Q: What does HSE06 give for Fe2Bi2O7 in C2/m (remark: doubtful)?
A: The enthalpy of formation is -1.01 eV atom⁻¹.

Task: estimate the r²SCAN result for Zn3CdSb4P4 in P1.
Answer: enthalpy of formation -0.04 eV atom⁻¹

Q: What does r²SCAN give for trigonal PbHgBe₂Te₄ in P3m1, no. 156?
A: The enthalpy of formation is -0.25 eV atom⁻¹.

Task: estimate the PBEsol result for Sr2H2BrI in P4mm.
Answer: enthalpy of formation -1.42 eV atom⁻¹

Task: estimate the rVV10 result for hexagonal WMoS₄ in P6̄m2, no. 187.
Answer: enthalpy of formation -0.93 eV atom⁻¹

Task: estimate the MS-PBEl result for tetragonal Rb₂SO₂F₄ in I4/mmm, no. 139.
Answer: enthalpy of formation -1.85 eV atom⁻¹

Q: What does PBEsol give for HfSiC2 in P3m1?
A: The enthalpy of formation is -0.05 eV atom⁻¹.

Q: What does PBEsol give for Pb2CdS2Se in P-3m1?
A: The enthalpy of formation is -0.52 eV atom⁻¹.